Computed values

With optB88-vdW on rev-vdW-DF2 geometries, we obtain for an ordered monolayer of the sulfonic acid C12H26O3S (R-SO3H → RSO3* + ½ H2, R = dodecyl) on pristine (0001) facet of Co (3.81 molecules/nm², 1 per cell) (remark: not checked against measurements; uncertain by about 0.2 μB) a FM slab spin moment difference, coated minus uncoated of 0.1 μB per molecule.